Simulation summary

formula	system	method	remark	lowest single-hop vacancy migration barrier, charge +2 [eV]
oxygen vacancy in low-density amorphous InGaZnO₄ (4.75 g/cm³)	mean over 3 sites with 1 In + 2 Ga around the O site	hybrid DFT (HSE06)	a learned potential made the glass; not checked against measurements	0.43